Formula	Symmetry	System	Theory	Calculated minimum direct band gap [eV]
Cd6S5Te	R3	+0.5% uniaxial strain along [1-100]	GW (G0W0@r2SCAN)	1.879